Calculated properties

According to r2SCAN meta-GGA, an Au₂PdLa₃Mg₃(101̄0) slab [P6̄2m] (20.1 Å film) has a vacuum work function of 2.85 eV.